Computed values

C₁₈H₁₄Br₄N₂O₆ (P1̄) was studied in r2SCAN+rVV10, where its nearest-neighbour H–O distance equals 0.97 Å, its nearest-neighbour H–N distance equals 1.07 Å, its nearest-neighbour C–H distance equals 1.08 Å, its nearest-neighbour C–O distance equals 1.25 Å, its shortest C–C bond length equals 1.38 Å and its nearest-neighbour C–Br distance equals 1.89 Å.